Calculated properties

RbSrSnSe3 (Cmcm) by r2SCAN+rVV10 -> volume-specific absorption cross-section σ_abs/V of a small sphere in H₂O (400–700 nm) 4.3 μm²/μm³, volume-specific absorption cross-section σ_abs/V of a small sphere in H₂O (700–1350 nm) 14 μm²/μm³
Ba2SrV2O8 (R-3m) by r2SCAN -> hole eff. mass (ab plane) 4.8 m_0, c-axis hole mass mh,c 2.4 m_0
SrCaMgAs2 (Cmc2_1) by r2SCAN+rVV10 -> splitting of the top two valence bands 0.18 eV
RbMg4Sb2As (P4/mmm) by r2SCAN+rVV10 -> mean atomic volume 28.8 Å³/atom
Tl2InBr5 (I4mm) by r2SCAN+rVV10 -> electron effective mass in the ab plane 0.49 m_0, me*[001] 0.70 m_0
Cu2ZrS3 (C2/m) by r2SCAN shifted to the HSE06 gap -> calculated E_onset − Eg 0.37 eV, photon energy at which the direct absorption coefficient reaches 10 μm⁻¹ 2.28 eV, absorption coefficient at 589 nm from direct transitions 6.9 per μm, ideal PCE at 0.5 μm absorber thickness (direct transitions only) 21.4 %
LiSc2Br6 (C2/c) by HSE06 -> calculated Eg (direct) 1.46 eV
CaAg2Sb2 (Cmcm) by r2SCAN -> first-neighbor distance r(Ag–Sb) 2.80 Å, Sb–Sb nearest-neighbor distance 3.12 Å, first-neighbor distance r(Ca–Sb) 3.28 Å